Formula  Space group  Case  Theory  Remark  γ_surf [J/m2]
Mn4ScN5  Immm, no. 71  (011) face  r²SCAN  -  1.3
La5NiBi3  P-62m, no. 189  (10-10) face  r²SCAN  -  0.7
Ba2Ir  P-3m1, no. 164  (0001) face  r²SCAN+rVV10  -  0.2
Cu2Mo4O13  P2/c  (10-1) surface  r²SCAN  -  0.3
ordered Sn0.1Ge0.4Si0.5  I-4, no. 82  (110) face  r²SCAN  -  1.2
Mg2SnO4  P4122  (110) surface  r²SCAN+rVV10  -  1.6
KSbO3-type Bi3Mn3O11  -  (110) face  r²SCAN  may be polar  1.1
Si4ON4H2  Cmc2_1, no. 36  (100) face  r²SCAN+D4  -  0.1
Y2Pd  Pnma, no. 62  (010) face  r²SCAN  -  1.1
LiCaLaWO6  P-1, no. 2  (01-1) face  r²SCAN  -  0.8
Sc5Zr5N4  P-3m1, no. 164  (0001) face  r²SCAN  -  1.7
Sr3Ti2O7  P4/mmm  (110) surface  r²SCAN  -  1.1
chalcopyrite ZnSnAs2  -  (211) face  r²SCAN+rVV10  -  0.8
Ta4NbWRe4  I4/mmm  (103) surface  r²SCAN  -  3.7
Zr8ZnAl5  Cmmm, no. 65  (023) face  r²SCAN  -  2.0
Mg22SnTe24  P-42m, no. 111  (106) face  r²SCAN+rVV10  may be polar  0.5
Ho2ScHfRe6Os2  P3m1, no. 156  (10-13) face  GGA-PBEsol  -  2.7
LiLa2NbO6  P2_1/c, no. 14  (112) face  r²SCAN  perhaps lowered by a distortion  1.0
Ti4Os2O  Fd-3m  (111) surface  r²SCAN  -  2.3
MgCd2P2  P-3m1  (10-10) surface  r²SCAN+rVV10  -  0.7
Tl2HfO3  P2_1, no. 4  (100) face  r²SCAN+rVV10  -  0.4
Li2HgAl2S5  Cm  (150) surface  r²SCAN  -  0.5
PbSiC2  P3m1, no. 156  (11-21) face  GGA-PBEsol  may be polar  0.4
TbOs2P  P21/c  (001) surface  r²SCAN  -  1.6